| crystal | space group | functional | shear modulus G [GPa] | elastic modulus (E) [GPa] |
|---|---|---|---|---|
| NiZnLa2O6 | R-3, no. 148 | DFT (r2SCAN) | 61 | 164 |